{"formula": "Ca2Ir4InGe3", "sg": "#115", "case": "-3.6% uniaxial strain parallel to [001]", "xc": "GGA-PBEsol", "V/N [Å³/atom]": 18}
{"formula": "ordered Ba0.25Ca0.75Se", "sg": "#74", "xc": "HSE", "V/N [Å³/atom]": 29}
{"formula": "PbGe2Si3N8", "sg": "#6", "xc": "GGA-PBEsol", "V/N [Å³/atom]": 12}
{"formula": "In4Pd6SnPb", "sg": "#12", "xc": "r²SCAN", "V/N [Å³/atom]": 18}